First-principles data

Formula  Symmetry  Case  Functional  on-site spring constant k_min of vanadium in the most compliant direction [eV/Å²]  on-site force constant of V along the intermediate principal axis [eV/Å²]  on-site spring constant k_max of vanadium in the direction of greatest stiffness [eV/Å²]
indium gallium zinc oxide  R3m  vanadium substitutional on Zn, ordered structure, charge state +1, 2 unpaired electrons  r2SCAN  17.1  23.3  23.3